Simulation summary

## tetragonal Mn-Fe compound MnFe4 (I4/m, #87)
r²SCAN results
mean Bader atomic volume of manganese: 12.2 Å³
mean Bader atomic volume of iron: 12.4 Å³

## monoclinic HfSnS4 (hafnium tin sulfide) (C2/m, #12)
r2SCAN+rVV10 results
mean Bader atomic volume of hafnium: 12.1 Å³
mean Bader atomic volume of tin: 14.3 Å³
mean Bader atomic volume of sulfur: 27.8 Å³

## tetragonal Sr-Rh-Zn-Sn compound Sr2Rh3ZnSn4 (P-4m2, #115)
r²SCAN results
mean Bader atomic volume of strontium: 19.2 Å³
mean Bader atomic volume of rhodium: 24.6 Å³
mean Bader atomic volume of zinc: 18.1 Å³
mean Bader atomic volume of tin: 24.0 Å³

## Na3TeO3F3 (R3)
r²SCAN results
mean Bader atomic volume of sodium: 8.5 Å³
mean Bader atomic volume of tellurium: 9.2 Å³
mean Bader atomic volume of oxygen: 17.6 Å³
mean Bader atomic volume of fluorine: 15.2 Å³

## Y2Cu3ZnGe4 (P-4m2)
r²SCAN results
mean Bader atomic volume of yttrium: 15.8 Å³
mean Bader atomic volume of copper: 14.9 Å³
mean Bader atomic volume of zinc: 14.4 Å³
mean Bader atomic volume of germanium: 20.0 Å³

## tetragonal Ca2NiAl4Ge2 (calcium nickel aluminum germanide) (I4/mmm, #139)
r²SCAN results
mean Bader atomic volume of calcium: 14.5 Å³
mean Bader atomic volume of nickel: 31.6 Å³
mean Bader atomic volume of aluminum: 9.2 Å³
mean Bader atomic volume of germanium: 36.5 Å³

## Cr4RhPd (F-43m)
r²SCAN results
mean Bader atomic volume of chromium: 11.3 Å³
mean Bader atomic volume of rhodium: 18.6 Å³
mean Bader atomic volume of palladium: 17.9 Å³

## monoclinic Ni-Pd-Cu compound Ni4PdCu (C2/m, #12)
r²SCAN results
mean Bader atomic volume of nickel: 10.9 Å³
mean Bader atomic volume of palladium: 14.7 Å³
mean Bader atomic volume of copper: 10.7 Å³

## KAg2MoCl8 (P-1)
r2SCAN+U+rVV10 results
mean Bader atomic volume of potassium: 22.0 Å³
mean Bader atomic volume of silver: 19.0 Å³
mean Bader atomic volume of molybdenum: 12.2 Å³
mean Bader atomic volume of chlorine: 27.8 Å³

## Mg14FeCrO16 (Pmmm)
r2SCAN+U results
mean Bader atomic volume of magnesium: 4.5 Å³
mean Bader atomic volume of iron: 9.1 Å³
mean Bader atomic volume of chromium: 9.2 Å³
mean Bader atomic volume of oxygen: 13.9 Å³

## BaCaAgAu (Amm2)
r²SCAN results
mean Bader atomic volume of barium: 29.7 Å³
mean Bader atomic volume of calcium: 17.5 Å³
mean Bader atomic volume of silver: 35.1 Å³
mean Bader atomic volume of gold: 39.8 Å³

## orthorhombic Co-Ir compound Co3Ir (Pmmm, #47)
r²SCAN results
mean Bader atomic volume of cobalt: 10.5 Å³
mean Bader atomic volume of iridium: 16.5 Å³

## orthorhombic Ba-Zn-Ga compound Ba3Zn2Ga3 (Cmcm, #63)
r²SCAN results
mean Bader atomic volume of barium: 30.7 Å³
mean Bader atomic volume of zinc: 22.8 Å³
mean Bader atomic volume of gallium: 30.5 Å³

## Y7Zn3 (Amm2)
r²SCAN results
mean Bader atomic volume of yttrium: 24.0 Å³
mean Bader atomic volume of zinc: 32.3 Å³

## triclinic FrH3Se2O6 (P1, #1)
r²SCAN results
mean Bader atomic volume of francium: 40.3 Å³
mean Bader atomic volume of hydrogen: 1.4 Å³
mean Bader atomic volume of selenium: 15.9 Å³
mean Bader atomic volume of oxygen: 17.1 Å³

## LaY2Co2 (C2/c)
r²SCAN results
mean Bader atomic volume of lanthanum: 27.2 Å³
mean Bader atomic volume of yttrium: 19.6 Å³
mean Bader atomic volume of cobalt: 26.3 Å³

## double perovskite lanthanum nickel manganite (P21/c, #14)
r2SCAN+U results
mean Bader atomic volume of lanthanum: 17.2 Å³
mean Bader atomic volume of nickel: 8.1 Å³
mean Bader atomic volume of manganese: 6.5 Å³
mean Bader atomic volume of oxygen: 11.3 Å³

## monoclinic Ba2LaUS6 (barium lanthanum uranium sulfide) (P21/c, #14)
r2SCAN+rVV10 results
mean Bader atomic volume of barium: 27.6 Å³
mean Bader atomic volume of lanthanum: 20.8 Å³
mean Bader atomic volume of uranium: 18.1 Å³
mean Bader atomic volume of sulfur: 32.2 Å³

## triclinic C22H22O4 (P-1, #2)
r2SCAN+rVV10 results
mean Bader atomic volume of carbon: 9.8 Å³
mean Bader atomic volume of hydrogen: 6.3 Å³
mean Bader atomic volume of oxygen: 15.6 Å³

## Ni4Pt3Zn (Pmma)
r²SCAN results
mean Bader atomic volume of nickel: 10.4 Å³
mean Bader atomic volume of platinum: 16.7 Å³
mean Bader atomic volume of zinc: 10.6 Å³

## monoclinic europium calcium oxyborate (Ca4EuO(BO3)3) (Cm, #8)
r²SCAN results
mean Bader atomic volume of calcium: 11.8 Å³
mean Bader atomic volume of europium: 15.4 Å³
mean Bader atomic volume of boron: 1.6 Å³
mean Bader atomic volume of oxygen: 15.8 Å³

## monoclinic Sr-Ag-Ga compound Sr2AgGa (P21/m, #11)
r²SCAN results
mean Bader atomic volume of strontium: 23.7 Å³
mean Bader atomic volume of silver: 38.2 Å³
mean Bader atomic volume of gallium: 40.5 Å³

## monoclinic CsNaBe2F6 (cesium sodium beryllium fluoride) (C2/c, #15)
r²SCAN results
mean Bader atomic volume of cesium: 32.0 Å³
mean Bader atomic volume of sodium: 8.9 Å³
mean Bader atomic volume of beryllium: 1.3 Å³
mean Bader atomic volume of fluorine: 16.0 Å³

## ScRh3Ge2 (P63/mmc)
r²SCAN results
mean Bader atomic volume of scandium: 10.3 Å³
mean Bader atomic volume of rhodium: 17.3 Å³
mean Bader atomic volume of germanium: 14.4 Å³